Crystal & Symmetry & System & Method & Remark & Result \\
\hline
zinc-blende ZnS & F-43m & vanadium (V, which isn't a vacancy) on Zn's site, net spin 2 μB at charge +1 and 3 μB at charge 0 & DD-r²SCAN & from an extrapolated curve; such barriers missed their lab check, and real ones can be far lower & classical barrier to electron trapping by the defect in charge state +1, from configuration-coordinate curves 1.20 eV \\
4H-carborundum & P63mc & (F_i–Al_Si) defect complex, at a hexagonal (h) Si lattice site, total spin moment 0 μB in the 0 charge state and 1 μB in the -1 charge state, a metastable rather than ground state in the 0 charge state & r2SCAN & a lower electronic state was found; one charge is never the lowest (negative U); the carrier changes its orbital on the way; one vibration describes it poorly; such barriers missed their lab check, and real ones can be far lower & height of the crossing point above the initial-state minimum in the configuration coordinate diagram, hole capture at q = -1 0.03 eV \\
beta-Si3N4 & P63/m & interstitial Ta, net spin 2 μB at charge +3 and 3 μB at charge +2 & HSE06 & such barriers missed their lab check, and real ones can be far lower & height of the crossing point above the initial-state minimum in the configuration coordinate diagram, hole capture at q = +2 0.02 eV; nonradiative hole capture barrier in the Marcus approximation, charge state +2 before capture 0.02 eV \\
rutile SnO2 & P42/mnm & Sc on Sn's site, net spin 2 μB at charge +1 and 1 μB at charge 0 & r2SCAN & a lower electronic state was found; one charge would lose its carrier to a band; depends on the cell's size; such barriers missed their lab check, and real ones can be far lower & height of the crossing point above the initial-state minimum in the configuration coordinate diagram, hole capture at q = 0 0.33 eV; nonradiative hole capture barrier in the Marcus approximation, charge state 0 before capture 0.33 eV \\